one Pd atom on defect-free freestanding single-layer 1H-MoS2 | RPBE on r2SCAN+rVV10 geometries (remark: not checked against measurements; the top is a crossing of two electronic states; assumes that the spin changes freely) | trans-sheet penetration energy barrier measured from the as-landed position 5.99 eV
single Na atom on freestanding monolayer 1H-MoTe2 with an O_Te substitutional defect in the upper face | rev-vdW-DF2 on r2SCAN+rVV10 geometries (remark: not checked against measurements; a lower path may be missing) | through-layer migration barrier for an atom landing on the upper face, relative to its landing site 4.16 eV | ΔE‡ for upward passage through the sheet, relative to the landing site on the lower face 3.59 eV
one Pd atom on a free-standing graphene membrane with a H-terminated nanopore made by removing one six-membered ring, with 6 rim atoms bearing one H each | rev-vdW-DF2 on r2SCAN+rVV10 geometries (remark: not checked against measurements) | trans-sheet penetration energy barrier measured from the as-landed position 0.81 eV
one Re atom on free-standing graphene with a six-atom hole (one ring) whose 6 rim atoms each carry one H | RPBE on r2SCAN+rVV10 geometries (remark: not checked against measurements; a trap on the path costs more to leave; assumes that the spin changes freely) | trans-sheet penetration energy barrier measured from the as-landed position 0.61 eV
Mn single atom + V_S(top) + V_S(bottom), nearest pair, in free-standing 1T-HfS2 monolayer | rev-vdW-DF2 on r2SCAN+rVV10 geometries (remark: not checked against measurements) | trans-sheet penetration energy barrier measured from the as-landed position 1.55 eV
one Pd atom on free-standing monolayer 1H-MoTe2 with O in place of one Te of the upper face | HSE06+rVV10 on r2SCAN+rVV10 geometries (remark: not checked against measurements) | through-layer migration barrier for an atom landing on the upper face, relative to its landing site 1.42 eV | ΔE‡ for upward passage through the sheet, relative to the landing site on the lower face 1.63 eV
Nb single atom + V_S(top) + V_S(bottom), same column, in free-standing 1H-WS2 monolayer | r2SCAN+rVV10 (remark: not checked against measurements) | trans-sheet penetration energy barrier measured from the as-landed position 4.16 eV
one W atom on defect-free freestanding single-layer 1H-MoTe2 | RPBE on r2SCAN+rVV10 geometries (remark: not checked against measurements; a trap on the path costs more to leave; assumes that the spin changes freely) | trans-sheet penetration energy barrier measured from the as-landed position 0.31 eV